Computed values

| crystal | symmetry | method | remark | result |
|---|---|---|---|---|
| tetragonal In$_{2}$Te$_{5}$ (diindium pentatelluride) | #87 | HLE16 | - | orientationally averaged electronic relative permittivity ε$_{r}$,∞ 9.732; isotropically averaged refractive index n(λ → ∞) 3.120 |
| tetragonal Al$_{2}$MgSe$_{4}$ | #82 | LDA | - | orientationally averaged electronic relative permittivity ε$_{r}$,∞ 5.569; isotropically averaged refractive index n(λ → ∞) 2.360; double refraction (n$_{e}$ − n$_{o}$) 0.045 |
| orthorhombic Sn$_{3}$Pt$_{4}$Ti$_{4}$Si | #38 | PBEsol | doubtful | orientationally averaged electronic relative permittivity ε$_{r}$,∞ 19.84; orientation-averaged phonon thermal conductivity at room temperature 12.78 W/(m K); orientation-averaged phonon thermal conductivity at room temperature for isotopically pure material 12.96 W/(m K); isotropically averaged refractive index n(λ → ∞) 4.455 |
| monoclinic RhNaRb$_{2}$I$_{2}$Br$_{4}$ | #12 | PBEsol | - | orientationally averaged electronic relative permittivity ε$_{r}$,∞ 3.911; isotropically averaged refractive index n(λ → ∞) 1.978 |
| monoclinic Hf$_{2}$SrBa$_{3}$S$_{8}$ | #5 | r2SCAN | - | orientationally averaged electronic relative permittivity ε$_{r}$,∞ 4.378; isotropically averaged refractive index n(λ → ∞) 2.092 |
| CsRbCa2Sb2 | P4mm | r2SCAN | - | orientationally averaged electronic relative permittivity ε$_{r}$,∞ 5.479; isotropically averaged refractive index n(λ → ∞) 2.341; double refraction (n$_{e}$ − n$_{o}$) -0.135 |
| KIBr2 | P63/mmc | r2SCAN | - | orientationally averaged electronic relative permittivity ε$_{r}$,∞ 2.861; isotropically averaged refractive index n(λ → ∞) 1.692; double refraction (n$_{e}$ − n$_{o}$) 0.636 |
| tetragonal ordered Mg$_{0.5}$Cd$_{0.5}$S | #122 | r2SCAN | - | orientationally averaged electronic relative permittivity ε$_{r}$,∞ 4.499; isotropically averaged refractive index n(λ → ∞) 2.121; double refraction (n$_{e}$ − n$_{o}$) -0.001 |